Computed values

At the DFT (r2SCAN) level, Gd3Tl5 (space group Cmcm) shows a magnetic moment of 0.00 μB/atom.
According to r2SCAN+U, CuZnP2O7 (space group P-1) has a magnetic moment of 0.00 μB/atom.
According to DFT (r2SCAN), Ni3Pt (space group I4/mmm) has a magnetic moment of 0.70 μB/atom. When Ni0.75Pt0.25 (alloy) is measured, the saturation moment per atom is 0.44 μB.
According to r2SCAN+U, Ag3CoPd3O8 (space group C2/m) has a magnetic moment of 0.08 μB/atom.
At the DFT (r2SCAN) level, Sc2Mg3Zr3 (space group Amm2) shows a magnetic moment of 0.00 μB/atom.
According to DFT (r2SCAN), Sc2Rh (space group I4/mcm) has a magnetic moment of 0.10 μB/atom.
At the DFT (r2SCAN) level, CeAcPa2O8 (space group I-4m2) shows a magnetic moment of 0.08 μB/atom.
According to r2SCAN+rVV10, K3Gd(C2O4)3·3H2O (space group P-1) has a magnetic moment of 0.23 μB/atom.
According to r2SCAN+U, Ba2AgPuO6 (space group C2/m) has a magnetic moment of 0.00 μB/atom.
At the DFT (r2SCAN) level, Sr2CoZnN (space group P4/mmm) shows a magnetic moment of 0.00 μB/atom.
According to DFT (r2SCAN), RuTa2O7F (space group Cmmm) has a magnetic moment of 0.00 μB/atom.
At the DFT (r2SCAN) level, TaFe4In (space group F-43m) shows a magnetic moment of 1.34 μB/atom.
At the DFT (r2SCAN) level, Ti2VAu (space group Ama2) shows a magnetic moment of 0.00 μB/atom.
According to DFT (r2SCAN), Mg14MnZn (space group Amm2) has a magnetic moment of 0.25 μB/atom.
At the DFT (r2SCAN) level, MoRuP (space group P-62m) shows a magnetic moment of 0.09 μB/atom.
At the DFT (r2SCAN) level, NaLi2NpO4 (space group Cm) shows a magnetic moment of 0.00 μB/atom.
According to r2SCAN+rVV10, USb2 (uranium diantimonide) (space group P4/nmm) has a magnetic moment of 0.00 μB/atom.
According to DFT (r2SCAN), Ti2MoMn (space group P4/mmm) has a magnetic moment of 0.00 μB/atom.
At the DFT (r2SCAN) level, YbSb2S4 (space group Pnma) shows a magnetic moment of 0.00 μB/atom.
At the DFT (r2SCAN) level, Zr4AuC3 (space group P63/mmc) shows a magnetic moment of 0.06 μB/atom.
According to DFT (r2SCAN), Sc4IrPd3 (space group P4/mmm) has a magnetic moment of 0.01 μB/atom.
At the r2SCAN+rVV10 level, KCdUTe3 (space group P21/m) shows a magnetic moment of 0.50 μB/atom.
According to DFT (r2SCAN), Ce2Mn2C3 (space group C2/m) has a magnetic moment of 0.00 μB/atom.
According to DFT (r2SCAN), Sr4N2F5 (space group Immm) has a magnetic moment of 0.09 μB/atom.